DFT results

formula	theory	remark	Δ$_{r}$E for separately adsorbed species [eV]
CH$_{2}$CH(ads) → CH$_{2}$(ads) + CH(ads) on Mo(110)	rev-vdW-DF2	not checked against measurements	-0.38